First-principles data

Formula & Space group & Case & Theory & Remark & Result \\
\hline
Ag2Cr2SiS6 & C2/m & (010) surface, 15.4 Å film & DFT-HSE06 & not the ground state & electron affinity 4.2 eV \\
Na3CrO4 & I-42m & - & DFT-HSE06 & - & net moment 0.1 μB/atom \\
Nb6AlSn & Pm-3 & - & OFR2 & - & volume 18 Å³/atom \\
tungsten diphosphide & Cmc2_1 & Pb incorporated on the W sublattice, 1/12 substitution & HSEsol & - & density of states within about 0.4 eV of the Fermi level 0.193 states/eV per atom \\
LaAgO & P4/nmm & Pb incorporated on the Ag sublattice, 1/8 substitution & DFT-PBEsol & - & calculated gap between filled and empty levels 0.000 eV \\
Au8Ag & I4/mmm & - & DFT-PBEsol & - & lowest optical phonon at the zone centre (negative if imaginary) 68.28 cm⁻¹ \\
La8Ge5Bi & I-4 & Sn substituting for Ge (site 1 of 2), 1 in 10 & DFT-r2SCAN & - & lattice constant a 9.541 Å; lattice constant c 9.483 Å; mean distance from the doped site to its 8 nearest neighbours 3.340 Å; change in volume per atom 1.320 % \\
TlInF3 & I4/mmm & (100)-oriented surface, slab thickness = 8.6 Å & DFT-HSE06 & - & calculated smallest direct gap 3.804 eV \\
BaCuAlSi2 & I-4m2 & (100) surface, 8.7 Å film & DFT-HSE06 & - & density of states within about 0.2 eV of the Fermi level 0.259 states/eV per atom \\
Zr3Al2 & P4_2/mnm & - & DFT (LDA) & - & density of states within about 0.4 eV of the Fermi level 1.050 states/eV per atom \\
Y4AlGa3O12 & P-1 & - & DFT-PBEsol & - & energy of mixing from YGaO3 and YAlO3 in the Pnma structure 4.050 meV/atom \\
Al3As2Sb & P6_3mc & (10-10)-oriented surface, slab thickness = 7.1 Å & DFT-HSE06 & - & electron affinity 3.7 eV \\
Li2IrI6 & P-31m & - & r2SCAN+D3(BJ) & - & volume 31 Å³/atom \\
YTi2Fe9 & R-3m & neutral Fe-site vacancy (10-fold site), supercell of 36 atoms & DFT-r2SCAN & doubtful & density of states within about 0.4 eV of the Fermi level 0.585 states/eV per atom; spin polarisation near the Fermi level -36.85 %; net spin moment of the cell 51.17 μB; largest spin moment on one atom 2.743 μB \\
ordered CoGe0.2Si0.8 & P4/m & - & r2SCAN+rVV10 & - & energy of formation -0.2 eV/atom \\
Nb3W5 & Im-3m & neutral W-site vacancy (next to 6 Nb and 2 W), supercell of 32 atoms & DFT-r2SCAN & - & density of states within about 0.4 eV of the Fermi level 0.615 states/eV per atom \\
CrMn3S6 & R-3 & - & PBEsol+DMFT & - & largest lasting moment of a d shell in the paramagnet 4.113 μB; largest instantaneous moment of a d shell 4.212 μB \\
Mn4Pt2CuAg & C222 & - & DFT-PBEsol & not the ground state & density of states within about 0.4 eV of the Fermi level 0.708 states/eV per atom; spin polarisation near the Fermi level -18.25 %; shear modulus (Hill average) 60.36 GPa; Young's modulus (Hill average) 159.6 GPa; highest zone-centre vibration of the computed cell 271.2 cm⁻¹; largest spin moment on one atom 3.671 μB \\
osmium ditelluride & Pnnm & (100)-oriented surface, slab thickness = 21.1 Å & DFT-r2SCAN & - & surface energy 1.7 J/m2 \\
ZrAsS & Immm & (100)-oriented surface, slab thickness = 5.4 Å & PET-MAD-S 1.6 (machine-learned potential) & - & surface energy 1.2 J/m2 \\
FeCoPtNi & I-4m2 & - & DFT-HSE06 & doubtful: it includes the strain energy of another functional's geometry & energy of formation -0.3 eV/atom \\
Mg3Pd3Ga2 & Cmcm & - & r2SCAN-L & - & density of states within about 0.4 eV of the Fermi level 0.350 states/eV per atom \\
Co4Zn & I4/m & - & DFT (LDA) & - & density of states within about 0.2 eV of the Fermi level 1.291 states/eV per atom; spin polarisation near the Fermi level -66.44 %; largest spin moment on one atom 1.476 μB \\
Ti4C2AsSe & P-6m2 & neutral Ti-site vacancy (site 2 of 2), supercell of 32 atoms & v2-sregTM & - & density of states within about 0.4 eV of the Fermi level 0.486 states/eV per atom \\
Mg9LaRh3 & P-1 & neutral Mg-site vacancy (next to 1 La, 6 Mg and 3 Rh), supercell of 26 atoms & HSEsol & - & density of states within about 0.4 eV of the Fermi level 0.422 states/eV per atom \\
lithium orthotantalate & Pmn2_1 & - & DFT-PBEsol & - & energy of formation -2.5 eV/atom \\
uranium trisilicide & Pm-3m & (311)-oriented surface, slab thickness = 12.0 Å & DFT-r2SCAN & - & mean distance to the nearest neighbour 2.700 Å; distance between the film's outermost nuclei 10.78 Å; shortest distance between two atoms 2.501 Å \\
PdAu2In & I-4m2 & - & DFT-PBEsol & - & density of states within about 0.4 eV of the Fermi level 0.356 states/eV per atom \\
BaZrWN4 & P2_1/m & neutral Zr-site vacancy, supercell of 28 atoms & DFT-HSE06 & - & calculated widest gap near the Fermi level 1.054 eV; calculated gap between filled and empty levels 1.054 eV; net spin moment of the cell 0.000 μB; largest spin moment on one atom 0.605 μB \\
GeTe & - & Se substituting for Te in a sheet, 25% Se & DFT-HSE06 & doubtful & ionization energy 5.9 eV \\
Co2Os2Ga & Cm & - & DFT-r2SCAN & - & volume 12 Å³/atom \\
GdScSb & P4/nmm & - & DFT-PBEsol & - & energy of formation -0.9 eV/atom \\